Simulation summary

Li3InGa (R3m), (11-20) surface, 4.6 Å film
functional: DFT (PBE)
⟨d$_{NN}$⟩: 2.734 Å
height difference between the highest and lowest nuclei in the film: 2.772 Å
shortest interatomic distance: 2.705 Å

InBi (P4/nmm), (001) surface, 4.9 Å film
functional: DFT (PBEsol)
⟨d$_{NN}$⟩: 3.064 Å
height difference between the highest and lowest nuclei in the film: 3.694 Å
shortest interatomic distance: 3.064 Å

ZrN(10-10) surface (P6$_3$/mmc, no. 194), film 5.5 angstroms in thickness
functional: DFT (PBE)
⟨d$_{NN}$⟩: 2.204 Å
height difference between the highest and lowest nuclei in the film: 3.973 Å
shortest interatomic distance: 2.180 Å

ZnPbS$_2$(010) surface (Cm, no. 8), film 7.6 angstroms in thickness
functional: DFT (PBEsol)
remark: doubtful: the cells may differ in a second way, such as a distortion that only some of them made, so their differences needn't come from the stated change
⟨d$_{NN}$⟩: 2.408 Å
height difference between the highest and lowest nuclei in the film: 7.189 Å
shortest interatomic distance: 2.229 Å

TiNbGe4 (F222), (110) surface, 6.5 Å film
functional: DFT (PBEsol)
⟨d$_{NN}$⟩: 2.523 Å
height difference between the highest and lowest nuclei in the film: 6.135 Å
shortest interatomic distance: 2.471 Å

VCrP2Se8 (C2), sheet, 1 layer
functional: rVV10
⟨d$_{NN}$⟩: 2.310 Å
z$_{max}$ − z$_{min}$ of the atomic positions: 4.016 Å
cell length a: 7.657 Å
b: 11.70 Å

SrZn2N2 (P-3m1), (11-20) surface, 7.1 Å film
functional: DFT (r2SCAN)
⟨d$_{NN}$⟩: 2.136 Å
height difference between the highest and lowest nuclei in the film: 5.630 Å
shortest interatomic distance: 2.005 Å

orthorhombic Ta$_3$N$_5$(001) surface, film 15.4 angstroms in thickness
functional: DFT (PBEsol)
⟨d$_{NN}$⟩: 1.965 Å
height difference between the highest and lowest nuclei in the film: 14.14 Å
shortest interatomic distance: 1.842 Å

Al$_2$PSb(11-20) surface (P3m1, no. 156), film 6.1 angstroms in thickness
functional: DFT (r2SCAN)
⟨d$_{NN}$⟩: 2.413 Å
height difference between the highest and lowest nuclei in the film: 4.880 Å
shortest interatomic distance: 2.308 Å

ZnHgSeTe(11-20) surface (P3m1, no. 156), film 8.6 angstroms in thickness
functional: DFT (r2SCAN)
⟨d$_{NN}$⟩: 2.514 Å
height difference between the highest and lowest nuclei in the film: 6.880 Å
shortest interatomic distance: 2.374 Å

NiCu2Al (P3m1), (11-20) surface, 4.0 Å film
functional: DFT (PBE)
⟨d$_{NN}$⟩: 2.431 Å
height difference between the highest and lowest nuclei in the film: 3.093 Å
shortest interatomic distance: 2.383 Å

PbTi$_3$(0001) surface (P6$_3$/mmc, no. 194), film 4.7 angstroms in thickness
functional: DFT (PBEsol)
⟨d$_{NN}$⟩: 2.740 Å
height difference between the highest and lowest nuclei in the film: 3.182 Å
shortest interatomic distance: 2.649 Å

GaBSb2 (R3m), (11-20) surface, 6.1 Å film
functional: DFT (PBE)
⟨d$_{NN}$⟩: 2.256 Å
height difference between the highest and lowest nuclei in the film: 4.743 Å
shortest interatomic distance: 1.733 Å

CrSi2 (P6422), (0001) surface, 6.3 Å film
functional: DFT (r2SCAN)
⟨d$_{NN}$⟩: 2.401 Å
height difference between the highest and lowest nuclei in the film: 4.293 Å
shortest interatomic distance: 2.331 Å

Zn$_2$Li$_2$PAs(11-20) surface (R3m, no. 160), film 8.3 angstroms in thickness
functional: DFT (PBE)
⟨d$_{NN}$⟩: 2.453 Å
height difference between the highest and lowest nuclei in the film: 6.608 Å
shortest interatomic distance: 2.364 Å

TiHfN(100) surface (Cmmm, no. 65), film 3.5 angstroms in thickness
functional: DFT (PBEsol)
⟨d$_{NN}$⟩: 2.093 Å
height difference between the highest and lowest nuclei in the film: 2.547 Å
shortest interatomic distance: 2.015 Å